DFT results

We ran SevenNet-l3i5 (machine-learned potential) on CsLiGeF6 [P312] (+3% equibiaxial strain in (0001)) and found that its lowest optical phonon frequency at Γ (imaginary shown as negative) is 47.35 cm-1.
When Mg2ScSn [P4/mmm] (at a pressure of 4 GPa) is calculated with DFT-r2SCAN, the lowest optical phonon frequency at Γ (imaginary shown as negative) is 156.0 cm-1.
We ran DFT-HSE06 on Ag2CdSiSe3Te [Cm] (+1.5% biaxial strain in the (100) plane) and found that its lowest optical phonon frequency at Γ (imaginary shown as negative) is 32.12 cm-1.
We ran DFT-r2SCAN on α-Zn2V2O7 (ε_biax = +3% in the (001) plane, all other strains zero) and found that its lowest optical phonon frequency at Γ (imaginary shown as negative) is 81.35 cm-1, its average high-frequency dielectric constant is 3.980 and its zero-frequency electronic refractive index (directional average) is 1.995.
We ran MACE-MPA-0 (machine-learned potential) on Cu3N [Pm-3m] (+2.4% equibiaxial strain in (110)) and found that its lowest optical phonon frequency at Γ (imaginary shown as negative) is 83.35 cm-1.
When Rb3K3TeS2Se3 [R3] (uniaxial [1-100] strain of +0.75%) is calculated with DFT-HSE06, the lowest optical phonon frequency at Γ (imaginary shown as negative) is 41.08 cm-1.
We ran DFT-HSE06 on TiNi2 [Cmcm] (uniaxial ε_[010] = +2%, ε_⊥ = 0) and found that its lowest optical phonon frequency at Γ (imaginary shown as negative) is 78.33 cm-1.
We ran DFT-r2SCAN on GaB2N3 [P3m1] and found that its lowest optical phonon frequency at Γ (imaginary shown as negative) is 207.0 cm-1.
When Sr4SbCl5 [Immm] is calculated with BLYP, the lowest optical phonon frequency at Γ (imaginary shown as negative) is 36.47 cm-1.
When ordered Sr0.5Ca0.5Cl [R-3m] is calculated with DFT-HSE06, the lowest optical phonon frequency at Γ (imaginary shown as negative) is 62.66 cm-1.
When Ra2MgF6 [I4/mmm] is calculated with DFT-r2SCAN, the lowest optical phonon frequency at Γ (imaginary shown as negative) is 63.96 cm-1, the average high-frequency dielectric constant is 2.453, the zero-frequency electronic refractive index (directional average) is 1.566 and the birefringence Δn (n_e − n_o) is -0.008.
We ran DFT-PBEsol on V3Pd2 [I4/mmm] (cell parameters taken from V3Au2) and found that its lowest optical phonon frequency at Γ (imaginary shown as negative) is 88.15 cm-1.
We ran DFT-r2SCAN on AlInGa2As3Sb [Amm2] (+4.5% equibiaxial strain in (001)) and found that its lowest optical phonon frequency at Γ (imaginary shown as negative) is 41.57 cm-1.
We ran DFT-r2SCAN on MnCo2 [Fd-3m] and found that its lowest optical phonon frequency at Γ (imaginary shown as negative) is 177.3 cm-1.
When Cd3Zn2STe4 [Cm] (ε_biax = -3.6% in the (010) plane, all other strains zero) is calculated with Stillinger-Weber (force field), the lowest optical phonon frequency at Γ (imaginary shown as negative) is 57.65 cm-1.
We ran DFT-PBEsol on Pb4Hg3S6Se [R3m] (at a pressure of 1 GPa) and found that its lowest optical phonon frequency at Γ (imaginary shown as negative) is -27.61 cm-1.
We ran PBEsol+SOC on Cs2PbH4 [I4/mmm] and found that its lowest optical phonon frequency at Γ (imaginary shown as negative) is -1145 cm-1.
We ran PET-OMAD-S (machine-learned potential) on Cd2Zn4S3Se3 [P3m1] and found that its lowest optical phonon frequency at Γ (imaginary shown as negative) is 28.11 cm-1.
We ran vdW-DF2 on ZrPtPd2 [P4/mmm] and found that its lowest optical phonon frequency at Γ (imaginary shown as negative) is 100.6 cm-1.
When MgLaPt2P2 [P-3m1] (cell parameters taken from MgLaNi2P2) is calculated with DFT-r2SCAN, the lowest optical phonon frequency at Γ (imaginary shown as negative) is 51.24 cm-1.
When ordered Cd0.25Zn0.75S [P-4m2] is calculated with PET-MAD-S 1.6 (machine-learned potential), the lowest optical phonon frequency at Γ (imaginary shown as negative) is 52.64 cm-1.
When LaCuSb [P63/mmc] is calculated with MACE-MPA-0 (machine-learned potential), the lowest optical phonon frequency at Γ (imaginary shown as negative) is 42.11 cm-1.
We ran PET-MAD-S 1.6 (machine-learned potential) on Ba2AuCu2 [R-3m] and found that its lowest optical phonon frequency at Γ (imaginary shown as negative) is 33.31 cm-1.
When VW2CN2 [C2] (at a pressure of 5 GPa) is calculated with DFT-PBEsol, the lowest optical phonon frequency at Γ (imaginary shown as negative) is 228.2 cm-1.
When CdSnO3 [Cmcm] is calculated with HISS, the lowest optical phonon frequency at Γ (imaginary shown as negative) is 74.92 cm-1.
When Na2AgCl3 [Immm] (-1% equibiaxial strain in (001)) is calculated with PET-OMat-S+D3(BJ) (machine-learned potential), the lowest optical phonon frequency at Γ (imaginary shown as negative) is 59.90 cm-1.
When In2Al3GaAs4P2 [Cm] is calculated with DFT-PBEsol, the lowest optical phonon frequency at Γ (imaginary shown as negative) is 35.52 cm-1.
We ran DFT-r2SCAN on cuprite Cu2O (applied [110]–[001] shear of +3%) and found that its lowest optical phonon frequency at Γ (imaginary shown as negative) is 70.49 cm-1.
When TiSiO4 [Cmmm] is calculated with N12, the lowest optical phonon frequency at Γ (imaginary shown as negative) is 51.58 cm-1.
We ran DFT-PBEsol on LaAuPb [P63mc] and found that its lowest optical phonon frequency at Γ (imaginary shown as negative) is 56.03 cm-1.
When Pt2Cu5Ni [I4/mmm] (ε_biax = +2% in the (100) plane, all other strains zero) is calculated with DFT-r2SCAN, the lowest optical phonon frequency at Γ (imaginary shown as negative) is 59.23 cm-1.
We ran DFT-HSE06 on Ag2AuIn [P4/mmm] (on the lattice of Pd2AuIn) and found that its lowest optical phonon frequency at Γ (imaginary shown as negative) is 83.96 cm-1.